DFT results

HSE06 hybrid DFT gives the (100) surface plane of tetragonal Mn2LuGe2 in I4/mmm (d_slab = 3.8 Å) a net spin moment of 1.54 μ_B/atom.
r2SCAN meta-GGA predicts that trigonal Ga2TaTi3N2 in P3m1 has a near-Fermi-level density of states (DOS, window half-width ≈ 0.4 eV) of 0.424 states/eV per atom.